PBEsol predicts that CoAuInSb [P2/m] (Pm order with 67% unlike pairs) has a mean density of states in a window of roughly ±0.4 eV centred on E_F of 0.560 states/eV per atom and a ΔE relative to the Pmn21 configuration of 14.66 meV atom⁻¹.
PBEsol predicts that the barium niobium titanium oxide Ba3Nb2TiO9 [#164] has a mean density of states in a window of roughly ±0.4 eV centred on E_F of 0.229 states/eV per atom.
HSE06 gives Pd2SbTe3 [#164] a mean density of states in a window of roughly ±0.4 eV centred on E_F of 0.384 states/eV per atom.
SG4 predicts that Li7Nb12O24 [P-1] has a mean density of states in a window of roughly ±0.4 eV centred on E_F of 0.419 states/eV per atom.